Formula; Symmetry; System; Theory; Remark; Ionisation energy by G0W0 [eV]; Electron affinity by G0W0 [eV]
PbGe4O10; Pnnm; (102) surface; band alignment in G0W0 (on r2SCAN's bands); about 0.4 eV less on a face of like energy; 9.38; 6.64